First-principles data

At the HSE06 ΔSCF on r2SCAN+rVV10 geometries level, an F atom (bonded to B, and to Hf of the surface; F-B 1.57 Å, F-surface Hf 2.08 Å) of intact adsorbed BF3 on bare monoclinic HfO2(001) (coverage 0.95 per nm²) (remark: not checked against measurements; the surface is metastable, as it has a lower form; partly dissociated, with a bond stretched by over 18%; at best metastable, as a reacted form is lower; a bond of the surface opens) shows a core-level F 1s binding-energy shift (relative to F bonded to B in gaseous BF3) of -2.30 eV.
At the HSE06 ΔSCF on r2SCAN+rVV10 geometries level, an F atom (in HF, which has no bond to the surface; bonded to H; donating an H bond to F) of reacted F2 (split into HF (with H from the slab, with no bond to the surface) and F (on Ge)) on H/Ge(100)-(2×1) (1 ML, one H per dimer atom) (surface coverage 0.78 nm⁻²) (remark: not checked against measurements; other products may be lower) shows a core-level F 1s binding-energy shift (relative to F bonded to F in gaseous F2) of -6.14 eV.
According to HSE06 ΔSCF on r2SCAN+rVV10 geometries, an F atom (bonded to Si, and to Zr of the surface; F-Si 1.80 Å, F-surface Zr 2.22 Å) of intact adsorbed SiF4 on clean (-111) face of ZrO2 in the monoclinic phase (surface coverage 0.75 nm⁻²) (remark: not checked against measurements; at best metastable, as a reacted form is lower) has a core-level F 1s binding-energy shift (relative to F bonded to Si in gaseous SiF4) of -4.04 eV.